Within revPBE+D3(BJ), a neutral Se vacancy in a sheet of GaSe (36-atom cell) is found to have an electron affinity (EA) of 4.44 eV.